Computed values

When an O atom (bonded to 2 Ga and 2 Zn; 3.88 Å from the defect) at an O vacancy holding two H (charge +2; as one H on metal and a hydroxyl; the missing O was bonded to 1 Ga and 3 Zn; nearest metals Ga at 1.8 Å, Zn at 1.9 Å, Zn at 2.5 Å, Ga at 3.2 Å and Zn at 3.2 Å) in amorphous gallium-zinc oxide (1:5 Ga:Zn) is calculated with r²SCAN (remark: such values missed their lab check; a learned potential made the glass), the ¹⁷O quadrupole coupling C_Q (eQV_zz/h) is 2.04 MHz and the quadrupolar asymmetry parameter η_Q is 0.61.

When an O atom (bonded to 2 In and 1 Ga at 1.93 to 2.08 Å) in amorphous In-Ga-Zn oxide (In:Ga:Zn = 2:3:1) (defect-free, quenched sample 8) is calculated with r²SCAN (remark: such values missed their lab check; a learned potential made the glass), the ¹⁷O quadrupole coupling C_Q (eQV_zz/h) is -4.97 MHz and the quadrupolar asymmetry parameter η_Q is 0.82.

We ran LAK on r2SCAN geometries on an O atom (bonded to 1 In, 1 Ga and 2 Zn; 3.30 Å from the defect) at an O vacancy (charge 0; the missing O was bonded to 1 Ga and 3 Zn; nearest metals Ga at 1.4 Å, Zn at 1.7 Å, Zn at 1.7 Å, Zn at 2.3 Å and Zn at 3.3 Å) in amorphous In-Ga-Zn oxide (In:Ga:Zn = 1:1:2) (remark: such values missed their lab check; a learned potential made the glass) and found that its ¹⁷O quadrupole coupling C_Q (eQV_zz/h) is 2.79 MHz.

We ran r²SCAN on an O atom (bonded to 1 In and 2 Ga; 3.49 Å from the defect) (the lower in coupling of 2 such) at interstitial H (charge -1; as a hydroxyl; nearest metals Ga at 2.3 Å, Ga at 2.5 Å, Ga at 2.5 Å, Ga at 2.9 Å and In at 3.3 Å) in amorphous multicomponent oxide with In, Ga and Zn cations in a mole ratio of 1:4:1 (remark: such values missed their lab check; a learned potential made the glass; metals trap two of the electrons, and in HSE06 such forms are almost never as stable as charge +1; includes a lasting rearrangement of the glass) and found that its ¹⁷O quadrupole coupling C_Q (eQV_zz/h) is 4.57 MHz and its quadrupolar asymmetry parameter η_Q is 0.64.

When an O atom (bonded to 3 Ga at 1.85 to 1.93 Å) (the higher in coupling of 2 such) in amorphous indium-gallium oxide (1:5 In:Ga) (defect-free quenched configuration #3) is calculated with r²SCAN (remark: such values missed their lab check; a learned potential made the glass), the ¹⁷O quadrupole coupling C_Q (eQV_zz/h) is 6.71 MHz and the quadrupolar asymmetry parameter η_Q is 0.13.

We ran HSE06 on r2SCAN geometries on an O atom (bonded to 3 Ga; 3.98 Å from the defect) at an O vacancy (charge 0; the missing O was bonded to 2 In and 1 Ga; nearest metals In at 1.9 Å, In at 2.1 Å, Ga at 2.1 Å, In at 3.4 Å and In at 3.5 Å) in amorphous indium-gallium oxide (3:1 In:Ga) (remark: such values missed their lab check; a learned potential made the glass; it may ionize in a larger cell) and found that its ¹⁷O quadrupole coupling C_Q (eQV_zz/h) is 4.98 MHz.

We ran HSE06 on r2SCAN geometries on an O atom (bonded to 1 Ga and 2 Zn; to 4 Zn without the defect; 2.45 Å from the defect) at interstitial H (charge -1; as a hydroxyl; nearest metals Ga at 2.4 Å, Ga at 2.5 Å, Zn at 2.8 Å, Ga at 2.8 Å and Zn at 3.3 Å) in amorphous gallium-zinc oxide (1:2 Ga:Zn) (remark: such values missed their lab check; a learned potential made the glass; it may ionize in a larger cell; metals trap two of the electrons, and in HSE06 such forms are almost never as stable as charge +1; includes a lasting rearrangement of the glass) and found that its ¹⁷O quadrupole coupling C_Q (eQV_zz/h) is 2.39 MHz.

We ran r²SCAN on an O atom (bonded to 3 In and 1 Ga; 2.51 Å from the defect) at an O vacancy holding one H (charge +1; as H on metal; the missing O was bonded to 3 In and 1 Ga; nearest metals In at 2.2 Å, In at 2.2 Å, In at 2.2 Å, Ga at 2.3 Å and Ga at 4.0 Å) in amorphous indium-gallium oxide (2:1 In:Ga) (remark: such values missed their lab check; a learned potential made the glass) and found that its ¹⁷O quadrupole coupling C_Q (eQV_zz/h) is 3.11 MHz and its quadrupolar asymmetry parameter η_Q is 0.81.

When an O atom (bonded to 2 Ga and 1 Zn; 2.89 Å from the defect) at interstitial H (charge -1; as H on metal; nearest metals Ga at 1.6 Å, Ga at 2.5 Å, Zn at 2.7 Å, Ga at 2.8 Å and Zn at 3.0 Å) in amorphous gallium-zinc oxide (1:1 Ga:Zn) is calculated with r²SCAN (remark: such values missed their lab check; a learned potential made the glass; usually not the lowest form at this charge; includes a lasting rearrangement of the glass), the ¹⁷O quadrupole coupling C_Q (eQV_zz/h) is 5.33 MHz and the quadrupolar asymmetry parameter η_Q is 0.31.

We ran LAK on r2SCAN geometries on an O atom (bonded to 1 In and 2 Ga; 3.23 Å from the defect) at interstitial H (charge -1; as H on metal; nearest metals Ga at 1.7 Å, In at 1.9 Å, In at 2.4 Å, Ga at 2.9 Å and Ga at 3.4 Å) in amorphous In-Ga oxide (In:Ga = 1:2) (remark: such values missed their lab check; a learned potential made the glass; usually not the lowest form at this charge) and found that its ¹⁷O quadrupole coupling C_Q (eQV_zz/h) is 4.96 MHz.

When an O atom (bonded to 4 Ga; 3.52 Å from the defect) at an O vacancy holding one H (charge -1; as H on metal; the missing O was bonded to 3 Ga; nearest metals Ga at 1.7 Å, Ga at 1.7 Å, Ga at 2.0 Å, Ga at 3.3 Å and Ga at 3.3 Å) in am-Ga₂O₃ is calculated with r²SCAN (remark: such values missed their lab check; a learned potential made the glass; metals trap two of the electrons), the ¹⁷O quadrupole coupling C_Q (eQV_zz/h) is 1.96 MHz and the quadrupolar asymmetry parameter η_Q is 0.45.

When an O atom (bonded to 4 In at 2.15 to 2.30 Å) in amorphous indium-zinc oxide (1:2 In:Zn) (defect-free quenched configuration #4) is calculated with HSE06 on r2SCAN geometries (remark: such values missed their lab check; a learned potential made the glass; the sign means little, as η is near 1), the ¹⁷O quadrupole coupling C_Q (eQV_zz/h) is -2.00 MHz.